Calculated properties

Ru on the B site (RuB) in tantalum boride TaB₂ (P6/mmm) was studied in r2SCAN, where its q_Bader(Ru) equals -1.24 e, its Ru magnetic moment equals 0 μB, its defect relaxation volume equals 14.8 Å^3 and its minimum Ru-B distance equals 1.97 Å.
A surface Ru atom (bonded to 9 Ru, and to Br of the adsorbate; level with the adsorbate-free surface's top heavy atom; one of 3 alike) beside intact adsorbed SiBr4 on pristine ruthenium (0001) substrate (at a coverage of 0.99/nm²) was studied in r2SCAN on r2SCAN+rVV10 geometries (remark: at best metastable, as a reacted form is lower), where its net Bader charge of the ruthenium atom in the ground state equals 0.00 e and its Bader atomic charge q(Ru) in the core-hole final state, hole charge counted equals -0.27 e.